Computed values

BH$_2$N(CH$_3$)$_2$* → N(CH$_3$)$_2$* + BH$_2$* on Mo(321) | rev-vdW-DF2 (remark: not checked against measurements) | surface reaction energy ΔE, each adsorbate in its own cell: -0.59 eV
the reaction Ru(CH2CHCH2)2(cod)* → Ru(CH2CHCH2)(CH2CCH2)(cod)* + H* on Ru(0001), cod: 1,5-cyclooctadiene | r2SCAN+rVV10//rev-vdW-DF2 (remark: this method puts whole depositions too far uphill; a bond is so stretched that an adsorbate may be little more than its pieces) | surface reaction energy ΔE, each adsorbate in its own cell: -2.43 eV